Computed values

formula; space group; case; theory; remark; result
Li2TaNbO6; R-3; -1.5% uniaxial strain along [11-20]; PBE; -; mean transverse normal strain 0.332 %
Pd3Bi2Te2; R-3m; -; SevenNet-l3i5 (machine-learned potential); without LO-TO splitting; top zone-centre optical mode 219 1/cm
Ga4Te2SeS; P3m1; -; LDA; doubtful: it includes the strain energy of another functional's geometry; ΔEf -0.43 eV atom⁻¹
MgCdZn2Te4; P3m1; -; WC; -; ΔEf -0.41 eV atom⁻¹
W3Ti4MoSi8; Pm; -; LDA; -; density of states within about 0.4 eV of the Fermi energy 0.620 states/eV per atom
TiSiC2; P63mc; -; PBEsol; -; volume per atom 11.6 Å³/atom
NiO; F-43m; -; LDA; -; magnetic moment 0.62 Bohr magnetons per atom
CuAl7; C2/m; at 6 GPa; EAM (force field); -; volume per atom 14.2 Å³/atom